DFT results

Calculations on a neutral vacancy on the Ga sublattice (V_Ga) (site 2 of 4) in monoclinic InGa4AlSb6 (space group Pm) (24-site supercell, all Δμ = 0 relative to the elemental phases) with SCAN+rVV10 (remark: doubtful: it includes the strain energy of another functional's geometry) yield a defect formation enthalpy ΔH_f of 2.24 eV.
Calculations on a neutral vacancy on the Al sublattice (V_Al) (next to 2 As and 2 P) in monoclinic Ga2Al2PAs3 (space group Cm) (32-site supercell, all Δμ = 0 relative to the elemental phases) with r²SCAN+D3(BJ)-ATM (remark: doubtful: a missing or small moment may come from starting with too little spin, or none) yield a defect formation enthalpy ΔH_f of 4.85 eV.
Calculations on a neutral Se vacancy in WSeTe (space group Pmmn) (24-atom cell, from the pure elements) with DFT-r2SCAN (remark: doubtful: it includes the strain energy of another functional's geometry) yield a defect formation enthalpy ΔH_f of 3.14 eV.
Calculations on a neutral vacancy on the Mo sublattice (V_Mo) (next to 6 As, 3 Mo and 2 Nb) in monoclinic NbMo3As6 (space group Cm) (30-site supercell, all Δμ = 0 relative to the elemental phases) with r²SCAN+D3(BJ)-ATM yield a defect formation enthalpy ΔH_f of 2.64 eV.
With r²SCAN+D3(BJ)-ATM, we obtain for a neutral Te-on-Sb antisite in a sheet of SnBiSbTe4 (28-atom cell, from the pure elements) (remark: doubtful: it includes the strain energy of another functional's geometry) a defect formation enthalpy ΔH_f of 1.12 eV.
Calculations on a neutral vacancy on the O sublattice (v_O) (site 2 of 2) in orthorhombic Ca2VO3 (space group Immm) (36-site supercell, all Δμ = 0 relative to the elemental phases) with DFT-PBEsol yield a defect formation enthalpy ΔH_f of 6.07 eV.
Calculations on a neutral vacancy on the Mo sublattice (V_Mo) in rhombohedral Ta3W3Mo (space group R3m) (28-site supercell, all Δμ = 0 relative to the elemental phases) with DFT-HSE06 (remark: doubtful: it includes the strain energy of another functional's geometry) yield a defect formation enthalpy ΔH_f of 5.42 eV.
With DFT-PBEsol, we obtain for neutral Ar at an interstitial site (Ar_i) in triclinic KCu2BiCl6 (space group P-1) (30-site supercell, all Δμ = 0 relative to the elemental phases) a defect formation enthalpy ΔH_f of 0.48 eV.
With DFT-PBEsol, we obtain for a neutral vacancy on the Cl sublattice (V_Cl) (2-fold site) in triclinic KGeCl3 (space group P-1) (30-site supercell, all Δμ = 0 relative to the elemental phases) a defect formation enthalpy ΔH_f of 2.95 eV.
Calculations on a neutral vacancy on the Ce sublattice (V_Ce) in tetragonal CeMo2CSi2 (space group P4/mmm) (24-site supercell, all Δμ = 0 relative to the elemental phases) with DFT-HSE06 (remark: doubtful: it includes the strain energy of another functional's geometry) yield a defect formation enthalpy ΔH_f of 5.17 eV.
With DFT-r2SCAN, we obtain for a neutral vacancy on the N sublattice (V_N) (site 2 of 2) in trigonal Al4N2PAs (space group P3m1) (32-site supercell, all Δμ = 0 relative to the elemental phases) a defect formation enthalpy ΔH_f of 3.91 eV.
Calculations on a neutral vacancy on the O sublattice (V_O) in monoclinic MoOCl3 (space group C2) (30-site supercell, all Δμ = 0 relative to the elemental phases) with r²SCAN+rVV10 yield a defect formation enthalpy ΔH_f of 3.51 eV.